First-principles data

According to r2SCAN, Sr₃CuPtO₆ (C2/c, no. 15) has a mn* at 31° to the bc-plane normal of 49 m_0.
At the r2SCAN+rVV10 level, KSr₂InBr₆ (R3, no. 146) shows an in-plane electron effective mass m*ab of 1.2 m_0 and a conduction-band effective mass along c of 0.70 m_0.
According to r2SCAN+rVV10, C₇H₃Cl₂NO (P1̄, no. 2) has a me* at 9° from the (010) plane normal of 1.1 m_0 and an electron effective mass at 5° from the a axis of 4.5 m_0.
At the r2SCAN level, Nb₂O₅ (C2, no. 5) shows an electron effective mass at 14° from the normal to the ab plane of 0.84 m_0, a b-axis electron effective mass of 1.2 m_0 and an electron effective mass at 14° from the a axis of 2.3 m_0. Measurements on Nb2O5 (phase not stated) find an electron mass of 3 m_e (density-of-states).